Computed values

Within HSE06 (relaxed in HSE06) + transition-state theory with r2SCAN prefactors, interstitial hydrogen in amorphous indium silicon zinc oxide (In:Si:Zn = 3:1:2) (145-atom sample no. 6) (remark: a learned potential made the glass; the activation energy is too high, to judge by measurements on In-Ga-Zn oxides) is found to have a log10 of the defect diffusion coefficient in cm²/s for charge state +1 at 100 °C of -16.1, a log10 of the defect diffusion coefficient in cm²/s for charge state +1 at 200 °C of -13.1, a log10 of the defect diffusion coefficient in cm²/s for charge state +1 at 300 °C of -11.1 and a log10 of the defect diffusion coefficient in cm²/s for charge state +1 at 400 °C of -9.8.
interstitial hydrogen in amorphous indium tin zinc oxide (In:Sn:Zn = 4:1:1) (150-atom sample no. 3) was studied in r2SCAN + transition-state theory (remark: a learned potential made the glass; the activation energy is too high, to judge by measurements on In-Ga-Zn oxides), where its log10 of the defect diffusion coefficient in cm²/s for charge state +1 at 100 °C equals -15.9, its log10 of the defect diffusion coefficient in cm²/s for charge state +1 at 200 °C equals -12.8, its log10 of the defect diffusion coefficient in cm²/s for charge state +1 at 300 °C equals -10.8 and its log10 of the defect diffusion coefficient in cm²/s for charge state +1 at 400 °C equals -9.4.
H interstitial in amorphous In-Ga-O (In:Ga = 1:5) (180-atom sample no. 2) was studied in DD-PBE0 + transition-state theory with r2SCAN prefactors (remark: a learned potential made the glass; the activation energy is too high, to judge by measurements), where its lg(D / cm² s⁻¹) at 200 °C, Fermi level at E<sub>C</sub>, with trapping at charge -1 equals -22.6, its lg(D / cm² s⁻¹) at 300 °C, Fermi level at E<sub>C</sub>, with trapping at charge -1 equals -18.9 and its lg(D / cm² s⁻¹) at 400 °C, Fermi level at E<sub>C</sub>, with trapping at charge -1 equals -16.3.
interstitial H in amorphous In-Ga-Zn oxide (In:Ga:Zn = 2:2:1) (168-atom sample no. 3) was studied in HSE06 + transition-state theory with r2SCAN prefactors (remark: a learned potential made the glass; the activation energy is too high, to judge by measurements), where its lg(D / cm² s⁻¹) at 100 °C, Fermi level at E<sub>C</sub>, with trapping at charge -1 equals -18.2 and its lg(D / cm² s⁻¹) at 200 °C, Fermi level at E<sub>C</sub>, with trapping at charge -1 equals -14.8.
interstitial hydrogen in amorphous indium gallium zinc oxide (In:Ga:Zn = 2:1:2) (161-atom sample no. 6) was studied in HSE06 + transition-state theory with r2SCAN prefactors (remark: a learned potential made the glass; the activation energy is too high, to judge by measurements), where its log10 of the defect diffusion coefficient in cm²/s for charge state +1 at 100 °C equals -17.2, its log10 of the defect diffusion coefficient in cm²/s for charge state +1 at 200 °C equals -13.9, its log10 of the defect diffusion coefficient in cm²/s for charge state +1 at 300 °C equals -11.8 and its log10 of the defect diffusion coefficient in cm²/s for charge state +1 at 400 °C equals -10.3.
Within HSE06 + transition-state theory with r2SCAN prefactors, interstitial H in amorphous In-Ga-Zn oxide (In:Ga:Zn = 4:1:1) (174-atom sample no. 7) (remark: a learned potential made the glass; the activation energy is too high, to judge by measurements; corrected for the glass's own relaxation) is found to have a log10 of the defect diffusion coefficient in cm²/s for charge state +1 at 100 °C of -14.0, a log10 of the defect diffusion coefficient in cm²/s for charge state +1 at 200 °C of -11.5, a log10 of the defect diffusion coefficient in cm²/s for charge state +1 at 300 °C of -9.8 and a log10 of the defect diffusion coefficient in cm²/s for charge state +1 at 400 °C of -8.7.
Within HSE06 (relaxed in HSE06) + transition-state theory with r2SCAN prefactors, interstitial H in amorphous In-Ga-Zn oxide (In:Ga:Zn = 1:3:6) (154-atom sample no. 3) (remark: a learned potential made the glass; the activation energy is too high, to judge by measurements) is found to have a lg(D / cm² s⁻¹) at 300 °C, Fermi level at E<sub>C</sub>, with trapping at charge -1 of -11.7.
Within DD-PBE0 + transition-state theory with r2SCAN prefactors, H interstitial in amorphous In-Sn-O (In:Sn = 9:1) (mean over samples) (remark: a learned potential made the glass; the activation energy is too high, to judge by measurements on In-Ga-Zn oxides) is found to have a log10 of the defect diffusion coefficient in cm²/s for charge state +1 at 100 °C of -17.3, a log10 of the defect diffusion coefficient in cm²/s for charge state +1 at 200 °C of -14.0, a log10 of the defect diffusion coefficient in cm²/s for charge state +1 at 300 °C of -11.8 and a log10 of the defect diffusion coefficient in cm²/s for charge state +1 at 400 °C of -10.3.